First-principles data

Recoil-free γ-ray resonance absorption by tin-119 in Sn3Pt4NiCa2 (#115) was studied in r2SCAN, where its mean isomer shift δ with respect to CaSnO3 or SnO2 equals 1.63 mm/s.
The 119Sn Mössbauer spectrum of BaPdAgSn2 (P4/nmm) was studied in r2SCAN, where its mean isomer shift δ with respect to CaSnO3 or SnO2 equals 2.01 mm/s.
The 119Sn Mössbauer spectrum of La2ScNiIr2Sn3 (Amm2) was studied in r2SCAN, where its mean isomer shift δ with respect to CaSnO3 or SnO2 equals 1.78 mm/s.
Within r2SCAN, recoil-free γ-ray resonance absorption by tin-119 in Sn2Co2Th (#129) is found to have a mean isomer shift δ with respect to CaSnO3 or SnO2 of 1.65 mm/s.
Within r2SCAN+rVV10, recoil-free γ-ray resonance absorption by tin-119 in Sn3MnTe4 (#65) is found to have a mean isomer shift δ with respect to CaSnO3 or SnO2 of 3.51 mm/s.
Recoil-free γ-ray resonance absorption by tin-119 in Sn2BaO3 (#12) was studied in r2SCAN+rVV10, where its mean isomer shift δ with respect to CaSnO3 or SnO2 equals 2.30 mm/s.
Within r2SCAN, recoil-free γ-ray resonance absorption by tin-119 in Sn3Nb2Sc4C3 (#15) is found to have a mean isomer shift δ with respect to CaSnO3 or SnO2 of 2.13 mm/s.
Recoil-free γ-ray resonance absorption by tin-119 in Sn3Rh4MnSr2 (#115) was studied in r2SCAN, where its mean isomer shift δ with respect to CaSnO3 or SnO2 equals 1.71 mm/s.
Within r2SCAN, recoil-free γ-ray resonance absorption by tin-119 in Sn4PdRhCa2 (#38) is found to have a mean isomer shift δ with respect to CaSnO3 or SnO2 of 1.97 mm/s.
Recoil-free γ-ray resonance absorption by tin-119 in Sn2ZnCuAs4 (#82) was studied in r2SCAN+rVV10, where its mean isomer shift δ with respect to CaSnO3 or SnO2 equals 1.90 mm/s.
Recoil-free γ-ray resonance absorption by tin-119 in SnKRb2F6 (#166) was studied in r2SCAN, where its mean isomer shift δ with respect to CaSnO3 or SnO2 equals 2.07 mm/s.
Recoil-free γ-ray resonance absorption by tin-119 in Ni3Sn2VP6O24 (#146) was studied in r2SCAN, where its mean isomer shift δ with respect to CaSnO3 or SnO2 equals 0.02 mm/s.